Simulation summary

crystal	symmetry	method	net magnetic moment μ [μB per atom]
UMgSn	I4/mmm	PBE	0.0
BaB₆	Pm3̄m	r²SCAN	0.0
MgMnVTe3	Amm2	r²SCAN	0.0
ScZr₂OsCu₂	P3̄m1	r²SCAN	0.0